Formula	Space group	Theory	Reflectivity (450 nm) [%]	Reflectivity (550 nm) [%]	Reflectivity (633 nm) [%]	Reflectivity (650 nm) [%]
GdAu	Pm-3m	r2SCAN meta-GGA	32	55	53	55
BaMg2RhGa intermetallic	P4/mmm	r2SCAN meta-GGA	48	42	39	39
Mg2TaPt9 intermetallic	P4/mmm	r2SCAN meta-GGA	65	66	62	60
SrAgAu2Ga2 intermetallic	P-3m1	r2SCAN meta-GGA	52	65	67	68
AgZn2MnS4 (silver zinc manganese sulfide)	I-42m	r2SCAN meta-GGA	20	13	10	9
Ca2MgCu3 intermetallic	P63/mmc	r2SCAN meta-GGA	51	76	83	83
Hf2Pt3Cu intermetallic	P4mm	r2SCAN meta-GGA	43	40	33	32
La2AuZn5 intermetallic	Cmcm	r2SCAN meta-GGA	58	60	61	62